Relaxed structures from a DFT study of Be on Ga's site at the perfect basal screw dislocation in GaN (P63mc)

They can include metastable forms and reference structures, such as a clean host or a free molecule. Learned potentials proposed many of the starting structures, and made any amorphous part.

The defect in the dipole's cell (BeGa287N288, charge -1), relaxed in r2SCAN:
576
Lattice="16.6421 -15.5336 1.5917 16.5744 15.5336 -1.592 0 0 12.7345" pbc="T T T"
N 23.281 7.387 -0.723
Ga 10.364 8.085 -0.624
N 12.205 7.451 -0.474
Ga 21.45 8.061 -0.529
N 21.442 10.026 -0.503
Ga 12.206 10.674 -0.487
N 21.437 4.853 -0.417
Ga 12.22 5.501 -0.415
N 17.735 7.458 -0.41
Ga 15.898 8.092 -0.399
N 15.897 10.043 -0.403
Ga 17.738 10.677 -0.4
N 15.902 4.866 -0.311
Ga 17.742 5.506 -0.323
N 17.732 12.629 -0.326
Ga 15.892 13.267 -0.302
N 12.202 2.262 -0.18
Ga 21.38 2.891 -0.189
N 17.716 2.275 -0.125
Ga 15.891 2.915 -0.14
N 15.925 -0.318 0.144
Ga 17.758 0.328 0.125
N 21.401 -0.369 0.239
Ga 12.24 0.316 0.183
N 3.86 2.272 0.206
Ga 29.719 2.913 0.171
N 17.769 -2.906 0.331
Ga 15.933 -2.267 0.303
N 26.003 2.251 0.325
N 12.246 -2.918 0.389
Ga 21.448 -2.291 0.437
N 10.429 -0.327 0.378
Ga 23.207 0.322 0.355
Ga 10.412 -2.273 0.53
N 10.407 -5.5 0.645
Ga 7.61 2.901 0.563
N 7.614 4.85 0.613
Ga 26.052 5.48 0.602
Ga 23.309 -4.849 0.665
N 23.294 -2.902 0.65
N 27.011 -5.499 0.943
Ga 6.702 -4.859 0.928
Ga 24.203 2.882 0.95
N 24.229 4.835 0.941
Ga 24.199 8.052 0.852
N 6.69 -2.9 0.959
Ga 9.444 5.49 0.967
N 9.431 7.441 0.954
Ga 27.012 -2.261 1.064
N 20.503 7.451 1.079
Ga 13.133 8.089 1.126
N 13.135 10.037 1.11
Ga 20.508 10.666 1.104
N 28.85 -2.914 1.203
Ga 4.854 -2.278 1.17
N 27.026 -0.32 1.216
N 9.393 2.246 1.246
N 13.145 4.86 1.201
Ga 20.513 5.496 1.175
N 14.973 7.455 1.193
Ga 18.667 8.088 1.172
N 18.664 10.041 1.182
Ga 14.973 10.677 1.191
Ga 6.644 0.346 1.314
N 18.662 4.872 1.275
Ga 14.982 5.504 1.267
N 14.972 12.626 1.276
Ga 18.658 13.263 1.273
N 4.838 -0.324 1.387
N 32.533 -0.317 1.449
Ga 28.835 0.322 1.407
N 20.415 2.261 1.442
Ga 13.134 2.912 1.403
Ga 1.145 0.326 1.476
N 14.964 2.271 1.469
Ga 18.623 2.919 1.458
N 14.99 -13.26 1.712
Ga 18.678 -12.614 1.748
Ga 15 0.322 1.718
N 13.174 -0.323 1.791
N 18.664 -0.324 1.751
Ga 20.492 0.33 1.773
N 28.809 2.266 1.762
Ga 4.794 2.924 1.838
N 18.7 -10.663 1.909
Ga 15.014 -10.032 1.912
N 15.009 -2.909 1.91
Ga 18.689 -2.269 1.92
Ga 26.972 2.905 1.916
N 13.182 -10.672 1.972
Ga 20.536 -10.022 1.999
N 15.012 -8.081 1.989
Ga 18.696 -7.441 2.009
N 18.696 -5.493 2.004
Ga 15.011 -4.858 1.993
N 20.521 -2.917 2.034
Ga 13.171 -2.272 1.955
Ga 9.445 0.316 1.96
N 6.589 2.238 2.024
N 20.536 -8.075 2.098
Ga 13.17 -7.448 2.052
N 13.174 -5.498 2.071
Ga 20.537 -4.861 2.083
N 24.286 -0.333 2.072
N 9.471 -8.095 2.219
Ga 9.47 -4.867 2.249
N 9.463 -2.912 2.163
N 26.998 4.852 2.158
Ga 6.665 5.488 2.195
Ga 24.236 -7.449 2.307
N 24.242 -5.498 2.28
Ga 24.243 -2.262 2.256
N 7.634 -5.513 2.493
Ga 26.08 -4.857 2.524
Ga 7.64 -2.263 2.54
Ga 23.276 5.464 2.546
N 23.272 7.429 2.476
N 26.072 -2.913 2.617
N 10.388 4.85 2.6
Ga 10.365 8.084 2.561
N 12.206 7.45 2.711
Ga 21.436 8.077 2.656
N 21.437 10.035 2.681
Ga 12.208 10.671 2.698
N 3.921 -2.91 2.76
Ga 29.774 -2.268 2.82
N 7.687 -0.317 2.754
Ga 26.04 0.32 2.819
N 23.184 2.226 2.812
Ga 10.378 2.906 2.836
N 21.431 4.865 2.771
Ga 12.22 5.501 2.77
N 17.737 7.459 2.773
Ga 15.898 8.091 2.784
N 15.898 10.042 2.781
Ga 17.739 10.677 2.783
N 15.902 4.867 2.873
Ga 17.743 5.508 2.861
N 17.733 12.629 2.857
Ga 15.893 13.266 2.883
N 2.077 -0.319 3.042
N 29.781 -0.321 2.982
Ga 3.9 0.335 3.027
N 12.203 2.263 3.006
Ga 21.401 2.907 2.961
Ga 31.604 0.323 3.06
N 17.704 2.274 3.074
Ga 15.883 2.917 3.051
N 17.755 -13.26 3.315
Ga 15.92 -12.619 3.318
N 15.919 -0.319 3.331
Ga 17.749 0.328 3.315
N 21.435 -0.328 3.415
Ga 12.241 0.316 3.368
N 3.86 2.271 3.389
Ga 29.742 2.914 3.359
N 15.941 -10.669 3.49
Ga 17.775 -10.026 3.506
N 17.765 -2.905 3.521
Ga 15.929 -2.267 3.489
Ga 23.242 0.358 3.5
N 26.008 2.25 3.516
N 21.465 -10.659 3.592
Ga 12.251 -10.035 3.586
N 17.774 -8.077 3.594
Ga 15.933 -7.442 3.581
N 15.935 -5.493 3.587
Ga 17.774 -4.854 3.587
N 12.247 -2.917 3.573
Ga 21.46 -2.272 3.62
N 10.429 -0.326 3.561
N 12.244 -8.082 3.651
Ga 21.467 -7.443 3.707
N 21.47 -5.494 3.691
Ga 12.245 -4.866 3.667
Ga 10.413 -2.272 3.712
Ga 7.61 2.902 3.747
Ga 10.399 -7.453 3.796
N 10.406 -5.499 3.828
N 23.295 -2.901 3.837
N 7.614 4.851 3.797
Ga 26.054 5.49 3.788
N 23.304 -8.093 3.878
Ga 23.309 -4.849 3.851
Ga 24.203 8.077 4.045
N 27.012 -5.501 4.129
Ga 6.702 -4.861 4.107
N 6.691 -2.901 4.141
N 24.228 4.858 4.141
N 9.431 7.442 4.139
Ga 27.016 -2.265 4.248
Ga 24.221 2.905 4.219
Ga 9.444 5.491 4.151
N 20.501 7.457 4.265
Ga 13.134 8.089 4.31
N 13.135 10.037 4.296
Ga 20.506 10.673 4.289
N 28.853 -2.917 4.386
Ga 4.854 -2.278 4.352
N 27.036 -0.323 4.398
N 9.392 2.246 4.43
N 13.146 4.861 4.386
Ga 20.506 5.504 4.364
N 14.974 7.455 4.377
Ga 18.663 8.091 4.357
N 18.663 10.044 4.367
Ga 14.973 10.677 4.375
Ga 6.644 0.346 4.497
N 18.664 4.872 4.459
Ga 14.983 5.504 4.452
N 14.972 12.626 4.46
Ga 18.657 13.264 4.457
N 4.837 -0.325 4.57
N 32.536 -0.318 4.634
Ga 28.844 0.32 4.589
N 20.46 2.274 4.604
Ga 13.134 2.913 4.59
Ga 18.645 2.92 4.634
Ga 1.147 0.326 4.66
N 14.964 2.273 4.66
N 15.004 -13.262 4.898
Ga 18.679 -12.613 4.929
N 18.681 -0.316 4.931
Ga 15 0.324 4.906
N 28.823 2.266 4.943
N 13.174 -0.322 4.976
Ga 20.509 0.341 4.958
Ga 4.794 2.924 5.021
N 18.701 -10.663 5.091
Ga 15.018 -10.03 5.095
N 15.009 -2.907 5.097
Ga 13.171 -2.271 5.139
Ga 18.693 -2.263 5.103
Ga 9.445 0.316 5.144
Ga 26.993 2.911 5.097
N 13.186 -10.671 5.154
Ga 20.536 -10.021 5.183
N 15.013 -8.079 5.172
Ga 13.171 -7.446 5.235
Ga 18.698 -7.437 5.193
N 18.7 -5.488 5.188
Ga 15.012 -4.857 5.177
N 20.529 -2.901 5.215
N 24.291 -0.311 5.244
N 6.589 2.239 5.208
N 20.537 -8.073 5.284
N 13.174 -5.496 5.254
Ga 20.541 -4.85 5.266
N 9.464 -2.907 5.346
N 27.007 4.858 5.336
N 9.469 -8.088 5.402
Ga 9.472 -4.86 5.432
Ga 24.246 -2.248 5.436
Ga 6.664 5.49 5.378
Ga 24.236 -7.445 5.492
N 24.242 -5.493 5.466
N 7.636 -5.497 5.679
Ga 26.079 -4.852 5.708
Ga 7.639 -2.262 5.723
Ga 23.276 5.491 5.742
N 23.27 7.449 5.661
Ga 10.364 8.088 5.745
N 26.072 -2.906 5.8
N 10.388 4.85 5.783
Ga 21.433 8.087 5.842
N 3.921 -2.905 5.944
N 7.686 -0.316 5.937
N 12.205 7.452 5.895
N 21.436 10.043 5.865
Ga 12.206 10.676 5.882
Ga 29.774 -2.269 6.005
Ga 26.051 0.331 5.995
N 23.199 2.24 5.951
Ga 10.377 2.907 6.02
N 21.434 4.88 5.957
Ga 12.219 5.502 5.953
Ga 17.746 5.507 6.047
N 17.737 7.459 5.958
Ga 15.898 8.092 5.969
N 15.898 10.043 5.965
Ga 17.738 10.679 5.967
N 17.732 12.63 6.041
Ga 21.411 2.926 6.147
N 15.906 4.867 6.057
Ga 15.892 13.267 6.068
N 2.076 -0.318 6.227
N 29.783 -0.321 6.167
Ga 3.9 0.335 6.211
Ga 31.606 0.323 6.244
N 12.201 2.263 6.19
Ga 15.899 2.916 6.234
N 17.73 2.279 6.256
N 17.761 -13.261 6.499
Ga 15.929 -12.618 6.503
N 15.931 -0.314 6.514
Ga 17.765 0.333 6.501
Ga 29.754 2.916 6.541
N 21.447 -0.311 6.599
Ga 12.24 0.318 6.553
N 3.86 2.272 6.573
N 15.945 -10.668 6.672
Ga 17.778 -10.024 6.689
N 17.772 -2.899 6.705
Ga 15.933 -2.264 6.673
N 10.428 -0.325 6.746
Ga 23.259 0.359 6.695
N 26.016 2.261 6.679
N 21.465 -10.66 6.775
Ga 12.259 -10.03 6.769
N 12.246 -8.078 6.834
N 17.776 -8.074 6.777
Ga 15.936 -7.439 6.764
N 15.938 -5.49 6.77
Ga 17.777 -4.848 6.772
N 12.246 -2.916 6.757
Ga 21.465 -2.257 6.805
Ga 21.468 -7.436 6.891
N 21.473 -5.484 6.875
Ga 12.246 -4.863 6.851
Ga 10.413 -2.27 6.897
Ga 7.609 2.902 6.93
Ga 10.403 -7.448 6.979
N 10.407 -5.495 7.011
Ga 23.312 -4.834 7.037
N 23.302 -2.881 7.022
N 7.613 4.851 6.98
Ga 26.061 5.499 6.967
N 23.303 -8.091 7.061
Ga 24.205 8.084 7.233
N 27.01 -5.496 7.314
Ga 6.702 -4.854 7.294
N 6.69 -2.896 7.325
N 24.236 4.868 7.309
Ga 9.443 5.492 7.334
N 9.43 7.443 7.322
Ga 27.012 -2.254 7.434
Ga 24.23 2.914 7.385
N 20.501 7.464 7.449
Ga 4.853 -2.276 7.537
Ga 13.133 8.092 7.494
Ga 18.663 8.093 7.542
N 13.134 10.04 7.48
Ga 20.505 10.674 7.475
N 28.848 -2.912 7.571
N 27.031 -0.311 7.581
N 9.391 2.247 7.614
N 13.146 4.861 7.568
N 18.669 4.874 7.644
Ga 14.983 5.505 7.635
Ga 20.511 5.511 7.555
N 14.973 7.456 7.56
N 18.663 10.046 7.551
Ga 14.972 10.678 7.559
N 14.969 12.628 7.644
Ga 18.657 13.265 7.641
Ga 6.644 0.346 7.681
N 4.837 -0.323 7.754
N 32.533 -0.317 7.821
Ga 1.145 0.327 7.845
Ga 28.844 0.322 7.773
N 14.966 2.273 7.837
N 20.502 2.292 7.8
Ga 13.136 2.913 7.771
Ga 18.672 2.922 7.824
N 15.012 -13.262 8.08
Ga 18.679 -12.613 8.115
N 18.7 -0.306 8.116
Ga 15.002 0.324 8.087
N 28.834 2.267 8.119
N 13.175 -0.321 8.159
Ga 20.536 0.358 8.156
Ga 4.793 2.924 8.205
N 13.193 -10.669 8.334
N 18.701 -10.663 8.275
Ga 15.023 -10.028 8.277
N 15.01 -2.906 8.278
Ga 13.172 -2.271 8.323
Ga 18.701 -2.255 8.288
Ga 9.445 0.317 8.329
Ga 27.016 2.925 8.263
Ga 20.536 -10.021 8.365
N 15.015 -8.077 8.355
Ga 13.174 -7.443 8.418
Ga 18.7 -7.434 8.376
N 13.176 -5.494 8.437
N 18.704 -5.484 8.371
Ga 15.013 -4.855 8.36
N 20.539 -2.887 8.402
N 24.273 -0.27 8.444
N 6.588 2.239 8.392
N 20.537 -8.074 8.465
Ga 20.545 -4.839 8.452
N 9.464 -2.905 8.529
N 27.022 4.871 8.507
N 9.471 -8.08 8.583
N 24.243 -5.491 8.646
Ga 9.474 -4.858 8.617
Ga 24.24 -2.211 8.631
Ga 6.664 5.489 8.561
Ga 24.236 -7.443 8.674
N 23.274 7.446 8.843
N 7.636 -5.491 8.864
Ga 26.076 -4.841 8.891
Ga 7.639 -2.261 8.908
Ga 23.292 5.484 8.929
Ga 10.364 8.089 8.927
N 26.064 -2.893 8.983
N 10.388 4.85 8.966
Ga 21.437 8.082 9.027
N 21.437 10.04 9.049
N 3.92 -2.904 9.129
N 7.686 -0.316 9.122
N 21.442 4.895 9.142
Ga 12.219 5.502 9.136
N 12.204 7.452 9.078
N 17.736 7.46 9.141
N 15.898 10.044 9.149
Ga 12.203 10.681 9.064
Ga 29.77 -2.264 9.19
Ga 26.039 0.379 9.17
N 23.295 2.342 9.172
Ga 10.377 2.907 9.203
N 15.904 4.868 9.24
Ga 17.745 5.508 9.229
Ga 15.898 8.093 9.152
Ga 17.738 10.679 9.152
N 17.732 12.631 9.225
Ga 15.891 13.268 9.251
N 2.076 -0.317 9.411
N 29.776 -0.316 9.354
Ga 3.9 0.336 9.396
Ga 31.6 0.325 9.43
N 12.202 2.263 9.371
N 17.723 2.278 9.426
Ga 15.896 2.917 9.412
Ga 21.48 2.944 9.355
N 17.758 -13.26 9.685
Ga 15.925 -12.618 9.692
N 15.93 -0.315 9.695
Ga 12.24 0.317 9.735
Ga 17.764 0.333 9.679
Ga 29.736 2.916 9.735
N 21.494 -0.278 9.79
N 3.86 2.272 9.757
N 25.973 2.327 9.8
N 15.943 -10.668 9.858
Ga 12.267 -10.025 9.95
Ga 17.777 -10.025 9.873
Ga 15.936 -7.44 9.948
N 12.247 -2.916 9.94
N 17.77 -2.9 9.882
Ga 15.934 -2.264 9.855
N 10.429 -0.325 9.929
Ga 23.31 0.491 9.94
N 21.465 -10.659 9.959
N 12.251 -8.074 10.016
N 17.776 -8.075 9.959
N 15.937 -5.49 9.953
Ga 12.247 -4.864 10.035
Ga 17.776 -4.849 9.953
Ga 21.482 -2.232 9.99
Be 24.448 3.098 10.038
Ga 21.468 -7.44 10.071
N 21.474 -5.492 10.053
Ga 10.413 -2.271 10.081
Ga 7.609 2.901 10.113
Ga 26.059 5.488 10.145
N 23.304 -8.092 10.243
Ga 10.405 -7.45 10.164
N 10.408 -5.495 10.195
Ga 23.31 -4.838 10.215
N 23.303 -2.891 10.201
N 7.613 4.85 10.163
N 24.277 4.758 10.43
Ga 24.207 8.072 10.417
N 27.009 -5.495 10.493
Ga 6.702 -4.856 10.481
N 6.69 -2.897 10.51
Ga 9.444 5.491 10.517
N 9.431 7.442 10.505
Ga 27.004 -2.238 10.612
N 20.5 7.457 10.633
Ga 4.853 -2.277 10.722
Ga 20.508 5.502 10.738
N 14.972 7.456 10.744
Ga 13.133 8.091 10.676
Ga 18.665 8.091 10.726
N 13.133 10.04 10.66
N 18.663 10.044 10.734
Ga 14.971 10.679 10.741
Ga 20.508 10.668 10.66
N 28.841 -2.906 10.754
N 27.013 -0.289 10.758
N 9.392 2.246 10.797
N 13.146 4.861 10.751
N 18.663 4.874 10.826
Ga 14.982 5.504 10.817
N 14.968 12.628 10.826
Ga 18.658 13.263 10.825
N 4.837 -0.324 10.938
Ga 6.644 0.346 10.865
N 32.532 -0.316 11.003
Ga 1.144 0.327 11.029
Ga 28.827 0.335 10.958
N 14.965 2.272 11.017
N 20.467 2.278 10.954
Ga 13.135 2.913 10.953
Ga 18.655 2.921 10.995
N 15 -13.261 11.268
Ga 18.678 -12.614 11.299
N 13.175 -0.322 11.341
N 18.687 -0.315 11.293
Ga 15.001 0.323 11.268
Ga 20.523 0.345 11.325
N 28.779 2.278 11.304
Ga 4.794 2.923 11.389
Ga 26.912 2.917 11.44
N 13.187 -10.669 11.522
N 18.7 -10.663 11.459
Ga 15.018 -10.03 11.464
Ga 20.536 -10.022 11.549
N 15.015 -8.079 11.539
Ga 15.012 -4.857 11.544
N 15.01 -2.908 11.461
Ga 13.172 -2.272 11.506
Ga 18.699 -2.262 11.467
Ga 9.445 0.316 11.512
N 20.536 -8.075 11.648
Ga 13.173 -7.446 11.604
Ga 18.697 -7.439 11.559
N 13.175 -5.496 11.622
N 18.699 -5.491 11.553
Ga 20.541 -4.853 11.625
N 20.531 -2.908 11.564
N 24.284 -0.313 11.634
N 6.589 2.238 11.575
N 9.463 -2.909 11.713
N 26.999 4.86 11.706
Ga 6.664 5.488 11.745
N 9.475 -8.086 11.766
N 24.243 -5.494 11.828
Ga 9.473 -4.863 11.801
Ga 24.242 -2.244 11.806
Ga 24.236 -7.446 11.857
N 7.636 -5.499 12.049
Ga 23.306 5.385 12.045
Ga 26.079 -4.847 12.073
Ga 7.64 -2.262 12.092
N 10.388 4.85 12.15
N 26.071 -2.901 12.165
N 3.921 -2.909 12.313
N 7.686 -0.317 12.305
Ga 29.769 -2.263 12.37
Ga 26.02 0.338 12.376
Ga 10.377 2.907 12.386
N 29.773 -0.315 12.532
N 23.064 2.111 12.465
N 2.076 -0.319 12.594
Ga 3.9 0.335 12.579
Ga 31.598 0.325 12.611
N 17.756 -13.26 12.869
Ga 15.921 -12.619 12.875
N 15.941 -10.669 13.043
N 21.465 -10.66 13.143
Ga 12.25 -10.037 13.138
Ga 17.775 -10.026 13.057
N 17.774 -8.077 13.144
Ga 15.934 -7.442 13.132
N 15.936 -5.493 13.137
Ga 17.775 -4.854 13.136
N 12.246 -8.082 13.201
N 21.468 -5.493 13.238
Ga 12.245 -4.866 13.219
Ga 10.402 -7.456 13.348
Ga 21.466 -7.442 13.255
N 23.303 -8.093 13.427
